DFT results

1. bare Cu(111) vs. a-SiO₂ (4.1 OH/nm²), initial uptake of tetraisopropoxohafnium after the inhibitor aniline (100 Pa; a full layer wherever it stays), precursor partial pressure 10 Pa: transition-state theory on optB88-vdW//r²SCAN+rVV10 (no better than guessing on published processes) (remark: r2SCAN+rVV10 missed its lab check on sticking probabilities; first steps on ideal surfaces, not a film's selectivity; one patch of a glass that a learned potential made; the limits are for a further step that takes 1 s or no time; the slab has a lower form; this approach missed its lab check on selectivity; uptake on Cu(111) is rough) log10 uptake-rate ratio, Cu(111) over SiO₂, at 250 °C (lower bound) -1.0, log10 uptake-rate ratio, Cu(111) over SiO₂, at 350 °C (lower bound) -2.1, upper bound on log10 of the uptake-rate ratio, Cu(111) to SiO₂, at 250 °C 0.0, upper bound on log10 of the uptake-rate ratio, Cu(111) to SiO₂, at 350 °C -0.1